DFT results

unsupported (010) nanosheet comprising 6 cationic layers of orthorhombic Pca21-ZrO2, polar c axis, 2 NH substituting for O per face in a 27 Å² surface cell by LDA on r2SCAN+rVV10 geometries (remark: not checked against measurements; sensitive to the arrangement of H) → absolute vacuum-level difference between the two surfaces 0.00 eV
unsupported (100) nanosheet comprising 6 cationic layers of antipolar Pbca-HfO2, orientation given for a 10.0 × 5.2 × 5.0 Å bulk cell, each surface carrying 4 adsorbed H2O per 26 Å² by r2SCAN on r2SCAN+rVV10 geometries (remark: not checked against measurements; some molecules are loosely bound and turn easily; sensitive to the arrangement of H) → absolute vacuum-level difference between the two surfaces 0.01 eV
unsupported 6-cation-layer Hf0.5Zr0.5O2 (100) slab cleaved from the monoclinic P21/c phase, alternating Hf/Zr layers, coverage of 2 HCl per 27 Å² surface cell on each side by r2SCAN+rVV10 (remark: not checked against measurements; sensitive to the arrangement of H) → absolute vacuum-level difference between the two surfaces 0.00 eV, IE shift vs. bare film (from bulk Ev, avg. of both faces) 0.80 eV